DFT results

## tetragonal Co$_3$NiSi$_8$ (No. 139)
GGA-PBEsol results
a: 5.338 angstrom
cell parameter along the c axis: 10.66 angstrom
crystallographic density D$_x$: 5.033 g/cm3
average nearest-neighbor distance ⟨d$_{NN}$⟩: 2.306 angstrom
minimum first-shell distance around Co: 2.304 angstrom
largest Co–ligand distance in the first coordination shell: 2.304 angstrom

## rhombohedral CrFeCl$_3$Br$_3$ (No. 146)
rev-vdW-DF2 results
a: 6.207 angstrom
cell parameter along the c axis: 17.65 angstrom
crystallographic density D$_x$: 3.840 g/cm3
average nearest-neighbor distance ⟨d$_{NN}$⟩: 2.401 angstrom

## orthorhombic FeCoNi (No. 38)
GGA-PBEsol results
a: 4.044 angstrom
lattice parameter b: 2.451 angstrom
cell parameter along the c axis: 12.88 angstrom
crystallographic density D$_x$: 9.028 g/cm3
average nearest-neighbor distance ⟨d$_{NN}$⟩: 2.450 angstrom
minimum first-shell distance around Ni: 2.447 angstrom

## monoclinic HfTa$_2$Nb$_3$C$_6$ (No. 8), (100)-plane biaxial strain: -1.5%
GGA-PBEsol results
a: 16.55 angstrom
lattice parameter b: 3.112 angstrom
cell parameter along the c axis: 5.393 angstrom
crystallographic density D$_x$: 11.26 g/cm3
average nearest-neighbor distance ⟨d$_{NN}$⟩: 2.208 angstrom
minimum first-shell distance around Ta: 2.198 angstrom

## tetragonal CaTiB$_4$C$_4$ (No. 83), (001)-plane biaxial strain: -2%
GGA-PBEsol results
a: 5.176 angstrom
cell parameter along the c axis: 3.260 angstrom
crystallographic density D$_x$: 3.408 g/cm3
average nearest-neighbor distance ⟨d$_{NN}$⟩: 1.685 angstrom
minimum first-shell distance around C: 1.473 angstrom
largest C–ligand distance in the first coordination shell: 1.589 angstrom

## tetragonal Co$_3$TlO$_4$ (No. 87)
PBE+U results
a: 6.719 angstrom
cell parameter along the c axis: 9.471 angstrom

## rhombohedral In$_3$Ga$_2$Al$_2$P$_7$ (No. 160), (10$\bar{1}$0)-plane biaxial strain: +1.2%
DFT-LDA results
a: 3.942 angstrom
cell parameter along the c axis: 68.85 angstrom
crystallographic density D$_x$: 4.017 g/cm3
average nearest-neighbor distance ⟨d$_{NN}$⟩: 2.392 angstrom
minimum first-shell distance around Al: 2.358 angstrom
largest Al–ligand distance in the first coordination shell: 2.413 angstrom

## rutile GeO$_2$
GGA-PBE results
a: 4.489 angstrom
cell parameter along the c axis: 2.906 angstrom
crystallographic density D$_x$: 5.933 g/cm3
average nearest-neighbor distance ⟨d$_{NN}$⟩: 1.900 angstrom
minimum first-shell distance around O: 1.900 angstrom
largest O–ligand distance in the first coordination shell: 1.950 angstrom
experiment: a = 4.39, c = 2.86 Å (rutile), density = 6.239 g/cm³ (tetragonal, 298 K)